Formula; Space group; System; Method; Remark; Result
ZrOsSi; Pnma; r2SCAN structure, axes b < a < c; r²SCAN; it has a gap, or nearly one, in some functional, so may be no metal; "a-axis ρ₀λ figure of merit in the constant-mean-free-path approximation 146 ×10⁻¹⁶ Ω m²; ρ₀λ product along b (constant mean free path approximation) 140 ×10⁻¹⁶ Ω m²; ρ₀λ product along c (constant mean free path approximation) 127 ×10⁻¹⁶ Ω m²; ρ·λ (constant-MFP model, with ρ taken as 3/Tr σ) 138 ×10⁻¹⁶ Ω m²"
NiAl; Pm-3m; tensile axis ∥ [100], all other σ_ij = 0; r²SCAN; -; "separation of the neighboring nickel atoms pulled apart most under tensile loading to 12.5% strain 3.218 Å; separation of the neighboring nickel atoms pulled apart most under tensile loading to 15% strain 3.290 Å; separation of the neighboring nickel atoms pulled apart most under tensile loading to 17.5% strain 3.361 Å; separation of the neighboring nickel atoms pulled apart most under tensile loading to 20% strain 3.433 Å; separation of the neighboring nickel atoms pulled apart most under tensile loading to 22.5% strain 3.504 Å; separation of the neighboring nickel atoms pulled apart most under tensile loading to 25% strain 3.576 Å"
NH3/HfN(100), Hf/N-terminated surface; -; A = 1.03 nm²; rev-vdW-DF2; "not checked against measurements; the program warned about an electronic state"; "mean energy of adsorption per adsorbed species at 6.8 nm⁻² (more negative = stronger binding, zero = unbound) -0.99 eV; mean energy of adsorption per adsorbed species at 7.8 nm⁻² (more negative = stronger binding, zero = unbound) -0.94 eV; mean energy of adsorption per adsorbed species at 8.8 nm⁻² (more negative = stronger binding, zero = unbound) -0.86 eV; mean energy of adsorption per adsorbed species at 9.7 nm⁻² (more negative = stronger binding, zero = unbound) -0.77 eV"
low-density amorphous InGaZnO4 (4.75 g/cm³); -; "O atom (neighbours Zn at 1.80 Å (which has 3 O), Zn at 1.84 Å (3 O), In at 2.13 Å (6 O); 3.55 Å from the defect) at an O vacancy holding one H (charge +1; as H on metal; the missing O was bonded to 2 In and 1 Zn; nearest metals In at 1.7 Å, In at 2.4 Å, Ga at 3.1 Å, Zn at 3.3 Å and In at 3.6 Å)"; HSE06 on r2SCAN geometries; "such values missed their lab check; a learned potential made the glass"; "C_Q(¹⁷O) 4.16 MHz; η_Q 0.49"
wurtzite AlN doped with 16.7% Lu on the cation sites; -; (0001) epitaxial film, -3% biaxial strain, alloy modeled by one Al40Lu8N48 SQS; r2SCAN+rVV10; this method missed its lab check; "basal-plane high-frequency permittivity ε_∞,11, 3 ∥ c 4.62; out-of-plane optical dielectric constant (parallel to c) 4.82"
β-phase Ga2O3(010) with an amorphous SiO2 overlayer; -; "O atom (bonded to 2 Si at 1.59 to 1.61 Å with an angle of 156°; 1.6 Å into the amorphous SiO2 from the interface) in a stack"; HSE06; one small model of the interface; IAO atomic charge of oxygen in the electronic ground state -0.91 e
an O vacancy with 2 Al in place of 2 Hf beside it near the interface of amorphous HfO2 on amorphous In2O3; -; 0.0 Å into the amorphous HfO2 from interface 1; HSE06; "one site in one model; a lower structure may be missing; a hybrid's energy for a metal is a doubtful reference; not checked against measurements"; passivation reaction energy (negative if exothermic) exchanging atoms with fcc Al and hcp Hf (Fermi level at mid-gap of amorphous In2O3) 6.37 eV
Cl-covered Si(001)-2×1; -; reaction SiH2(g) + Cl* → SiH2Cl* (insertion in a surface bond) at a surface Ge atom next to Si, 2.36 nm² cell; transition-state theory on HSE06-D3(BJ)//r2SCAN+rVV10; "not checked against measurements; a higher saddle may lie on the way; a lower path may exist"; "lg(k/s⁻¹), adsorbed state → TS, at 400 °C 4.8; lg(k/s⁻¹), adsorbed state → TS, at 600 °C 6.6; lg(k/s⁻¹), adsorbed state → TS, at 800 °C 7.8; lg(k/s⁻¹), adsorbed state → TS, at 1000 °C 8.6"
Y-doped tetragonal (P42/nmc) Hf0.5Zr0.5O2 with Y on 6.25% of cation sites and compensating vacancies on 1.56% of O sites; -; film constrained in plane to the (001) net of the polar phase, biaxially strained by -1%, own lowest-energy orientation, alloy modeled by one Hf15Zr15Y2O63 SQS; r2SCAN+rVV10; not checked against measurements; ε_∞ (mean) 4.87
amorphous phase of In-Ga-Zn-O with 1:4:1 cation stoichiometry; -; "Ga atom (bonded to 4 O; 3.95 Å from the defect) at an O vacancy (charge 0; the missing O was bonded to 1 In and 2 Ga; nearest metals Ga at 1.6 Å, Ga at 1.7 Å, In at 2.0 Å, Ga at 3.0 Å and Ga at 3.3 Å)"; HSE06 on r2SCAN geometries; "such values missed their lab check; a learned potential made the glass"; NQCC C_Q for Ga-71 18.5 MHz
amorphous In-Ga oxide (In:Ga = 1:2); -; "O atom (bonded to 4 Ga; 3.38 Å from the defect) at interstitial H (charge -1; as H on metal; nearest metals Ga at 1.5 Å, Ga at 2.2 Å, Ga at 2.8 Å, Ga at 3.1 Å and Ga at 3.7 Å)"; r²SCAN; "not checked against measurements; a learned potential made the glass; usually not the lowest form at this charge; includes a lasting rearrangement of the glass; without the cell's charged background, about 0.2 eV higher per unit of positive charge; with the core hole its sign may differ"; "O 1s binding energy shift without final-state effects, relative to the O average in the defect-free film -0.05 eV; initial-state O 1s core-level shift (CLS) from the same atom's binding energy in the pristine structure -0.05 eV"
homogeneous gas-phase protolytic reaction between SiH(CH3)3 and N2H4 producing SiH(CH3)2(NHNH2) and CH4; -; -; transition-state theory with Eckart tunneling on ωB97M-V//ωB97X-D3(BJ); this method missed its lab check on rates; "high-pressure-limit log₁₀(reaction efficiency per collision) at 100 °C -31.5; high-pressure-limit log₁₀(reaction efficiency per collision) at 200 °C -25.9; high-pressure-limit log₁₀(reaction efficiency per collision) at 300 °C -22.2; high-pressure-limit log₁₀(reaction efficiency per collision) at 400 °C -19.6"
gas-phase reaction AlH2(vinyl) → AlH + C2H4; -; -; PBE0-D3(BJ)//ωB97M-V; not checked against measurements; enthalpy of activation, ΔH‡, at T = 298 K for one step 259.2 kJ/mol
dipolar dissociation (DD) channel e⁻ + SiF2I2 → F⁻ + [SiFI2]⁺ + e⁻ (gas phase); -; -; PBE0-D3(BJ)//ωB97X-D3(BJ); not checked against measurements; thermochemical onset at 0 K 10.60 eV
gaseous SeMe(SH)⁻; -; doublet, anion of: methyl(sulfanyl)selenium; ωB97X-D3(BJ); -; "R_Se–C 1.951 Å; R_Se–S 2.823 Å; angle subtended at Se by C and S 88 degrees"
a-SiO2 with an OH site density of 4.1 sites/nm²; -; "reaction O-H* + RuO4 → O-RuO3(OH)* at a full inhibitor layer of trimethoxy(phenyl)silane (bound by SiPh(OMe)3 + H* → SiC8H11O2* + CH4O; 2.1 per nm²), less one molecule per cell,, supercell area of 1.45 nm²"; rev-vdW-DF2//r2SCAN+rVV10; "not checked against measurements; one patch of a glass that a learned potential made; the reference layer relaxed to a lower form; the slab has a lower form"; energy of the adsorbed products relative to the separated reactants 0.93 eV
Ta3Ni2Si; Fd-3m; r2SCAN structure; r²SCAN; -; product of bulk resistivity and electron mean free path, ρ₀λ, for constant mean free path 30.2 ×10⁻¹⁶ Ω m²
in-layer Cr interstitial defect in free-standing ML 2H-MoSe2; -; -; rev-vdW-DF2; -; lowest-energy charge state for a mid-gap Fermi level 0.00 e
abstraction reaction ReF6 + H → ReF5 + HF in the gas phase; -; -; CCSD(T)//ωB97X-D3(BJ); "the same calculation in ωB97M-V missed its lab check on activation energies; strong spin-orbit coupling is left out; its basis overbinds saddles with such heavy atoms, so the barrier is probably too low"; activation enthalpy ΔH‡ at 298 K for the triplet pathway from isolated reactants 34.8 kJ/mol
bare Ru(0001); -; "tricarbonyl(trimethylenemethane)ruthenium adsorbed on a full inhibitor layer of isopropanol (bound by iPrOH → C3H7O* + ½ H2; 3.8 per nm²), 1.57 nm² cell, gas at 10 Pa"; transition-state theory on rev-vdW-DF2//r2SCAN+rVV10; "not checked against measurements; it binds more strongly between the inhibitors; with estimated vibrations"; log10(equilibrium coverage) of the molecularly adsorbed species at 250 °C, as a fraction of sites and with reactions neglected -11.0
gas-phase dissociative electron attachment e⁻ + SiH3(NEtMe) → SiH2(NEtMe)⁻ + H; -; -; r2SCAN-D4//ωB97X-D3(BJ); not checked against measurements; thermochemical onset at 0 K 2.59 eV
bare NiSi(010), in the setting Pnma, whose b is the shortest axis; -; "surface Ni atom (bonded to 4 Si, and to 2 C of the adsorbate; 0.2 Å above the adsorbate-free surface's top heavy atom) beside intact adsorbed CoCp(CO)2, coverage 0.89 per nm²"; PBEsol ΔSCF on r2SCAN+rVV10 geometries; "its lab check passed, but had no case like this; the thin slab distorts; the surface is metastable, as it has a lower form; partly dissociated, with a bond stretched by over 18%; a bond of the surface opens"; ΔBE(Ni 2p3/2) vs. the substrate peak -0.61 eV
FeAl; Pm-3m; cleavage fracture on (100) planes, complementary Fe- and Al-terminated surfaces, initial interplanar distance 1.42 Å at the cleavage plane; r²SCAN; "not checked against measurements; a lower, probably false magnetic state was set aside"; "relaxed cleavage energy (sum over both faces, 1×1 cell) 5.98 J m⁻²; rigid W_sep (both faces together, unrelaxed) 6.31 J m⁻²; maximum traction under rigid separation 37.7 GPa; opening displacement at peak traction 0.7 Å; rigid separation energy per cut bond 0.53 eV"
polar orthorhombic HfO2 (space group 29) with a cation-site Te fraction of 12.5%; -; zero stress, single Hf28Te4O64 SQS cell, homogeneous polarization switching with polar and spacer layers interchanged; GGA-PBEsol; not checked against measurements; "polarisation switching barrier 89.7 meV per formula unit; energy difference between the reversed and initial states at fixed dopant positions 5.7 meV per formula unit; half the switched polarization along c 45.0 μC cm⁻²"